DFT results

Q: What does r2SCAN with spin-orbit coupling give for orthorhombic Ga4 Se3 Sn1 Te1 (Pnma)?
A: The spin splitting at the valence edge in r2SCAN is 0.000 meV, the Rashba coefficient of the valence edge in r2SCAN is 0.00 eV Å, the spin splitting at the conduction edge in r2SCAN is 0.000 meV, the Rashba coefficient of the conduction edge in r2SCAN is 0.00 eV Å and the valley splitting of the valence edge in r2SCAN is 0.000 meV.

Task: estimate the r2SCAN result for cubic Ag1 Ga1 Li2 (F-43m).
Answer: density 5.23 g/cm³, energy above competing phases 7 meV/atom, cohesive energy 2.50 eV/atom and states at Fermi level 0.30 per eV per atom

Task: estimate the PBE result for trigonal Hf4 N1 Zr4 (P3m1).
Answer: volume 20.9 Å³ per atom

Task: estimate the r2SCAN+rVV10 result for monoclinic Ag2 Cl6 Zn1 (C2/m).
Answer: largest atomic moment 0.37 μB, magnetisation 0.00 T and lead of parallel spins over the best other order -15 meV per magnetic atom

Task: estimate the r2SCAN result for rhombohedral Ba1 In2 Mo2 O8 (R-3m).
Answer: formation energy -2.12 eV per atom

Task: estimate the r2SCAN+rVV10 result for CuSe2Cl (P21/c).
Answer: density-of-states mass of the electrons 0.95 mₑ, electron mass in the lightest direction 0.65 mₑ, electron mass in the heaviest direction 1.94 mₑ, electrons' distance to the next band at their edge 0.50 eV, density-of-states mass of the holes 3.29 mₑ and hole mass in the lightest direction 0.99 mₑ

Task: estimate the r2SCAN result for tetragonal Cd1 P1 Pt5 (P4/mmm).
Answer: volume 15.7 Å³ per atom

Q: What does r2SCAN give for orthorhombic F7 In2 K1 (Cmmm)?
A: The electronic permittivity is 2.20, the lowest optical vibration at Γ is 53 cm⁻¹ and the highest vibration at Γ, with the longitudinal shift is 611 cm⁻¹.

Q: What does HSE06 give for orthorhombic Ba1 C1 N2 (Pnnm)?
A: The computed least direct gap is 5.24 eV.

Q: What does PBEsol give for trigonal Sb1 Se2 (P-3m1)?
A: The volume is 25.0 Å³ per atom.

Q: What does r2SCAN, from the Fermi surface give for Ti2NiN (Cmcm)?
A: The mean plasma frequency is 3.58 eV.

Q: What does r2SCAN+rVV10 with independent particles and HSE06's gap, where absorption reaches 1 per μm give for rhombohedral As2 Se3 (R-3m)?
A: The photon energy at which absorption reaches 1 per μm is 0.98 eV.

Q: What does r2SCAN+rVV10 give for tetragonal As1 Cd2 I1 (I-42d)?
A: The hole mass in the heaviest direction is 0.95 mₑ, the holes' distance to the next band at their edge is 0.35 eV, the electrons' least distance to the next band, among the states near their edge is 1.60 eV, the holes' least distance to the next band, among the states near their edge is 0.00 eV and the mean mass of the heavier carrier is 0.70 mₑ.

Task: estimate the r2SCAN result for trigonal Bi2 Mg1 Te5 Tl2 (P3m1).
Answer: density 6.94 g/cm³, energy above competing phases 18 meV/atom and cohesive energy 2.66 eV/atom

Q: What does DD-RSH-CAM with spin-orbit coupling give for cubic Cs2 O3 Sn2 (Pm-3m)?
A: The computed band gap is 3.16 eV.

Task: estimate the r2SCAN, quasi-harmonic to first order result for hexagonal K1 Nb1 S2 (P6$_{3}$/mmc).
Answer: mean linear thermal expansion at 300 K by r2SCAN 10.1 10⁻⁶/K, mean linear thermal expansion from 300 to 1000 K by r2SCAN 10.9 10⁻⁶/K and mean Grüneisen parameter at 300 K by r2SCAN 1.26